{"compound": "orthorhombic AgMgAsO4", "space_group": "Cmcm, No. 63", "method": "N12", "atomic volume [Å^3/atom]": 12}
{"compound": "tetragonal ordered LiMg0.5Zn0.5As", "space_group": "P-4m2, No. 115", "system": "(2,2) superlattice", "method": "LDA", "remark": "doubtful: it includes the strain energy of another functional's geometry", "ΔEf [eV per atom]": -0.6}
{"compound": "rhombohedral In4PBiSb2", "space_group": "R3m, No. 160", "method": "PBEsol", "ΔEf [eV per atom]": 0.0}
{"compound": "trigonal Sn2As2Te5", "space_group": "P-3m1, No. 164", "system": "(0001)-plane biaxial strain: +1%", "method": "LDA", "remark": "without LO-TO splitting", "top zone-centre optical mode [cm⁻¹]": 178}